Within r2SCAN+SOC, tetragonal SrVFeP2 (space group I-4m2) (remark: doubtful) is found to have a net magnetization of 0.63 μB per atom. Within LAK, tetragonal Sr2FeTaO6 (space group P4/mmm) is found to have a net magnetization of 0.49 μB per atom. monoclinic Ca2RuPtO6 (space group C2/m) was studied in HSE03, where its net magnetization equals 0.20 μB per atom. FePtPd2 (space group P3m1) was studied in v2-sregTM, where its net magnetization equals 0.95 μB per atom. Within HSE06, cubic ordered Hf0.5Zr0.5Fe2 (space group F-43m) (-1% axial strain in the [001] direction) is found to have a net magnetization of 1.31 μB per atom. tetragonal TiCo5Al4 (space group P4/mmm) (+1% axial strain in the [110] direction) was studied in r²SCAN, where its net magnetization equals 0.04 μB per atom. FeGeO3 (space group Cmcm) was studied in vdW-DF-cx, where its net magnetization equals 0.80 μB per atom. Co4Ru3Al (space group Cm) (on the lattice of Co4Cu3Al) was studied in LDA, where its net magnetization equals 0.29 μB per atom. Sr3Ni2O5 (space group Cmmm) was studied in r²SCAN, where its net magnetization equals 0.01 μB per atom. tetragonal Fe6TlSn (space group P4/mmm) was studied in AM05, where its net magnetization equals 1.68 μB per atom. monoclinic AgBa2Fe2N3 (space group Cc) was studied in SCAN+rVV10, where its net magnetization equals 0.00 μB per atom. Pr2Fe2O3Se2 (space group I4/mmm) was studied in PBEsol+SOC, where its net magnetization equals 1.18 μB per atom.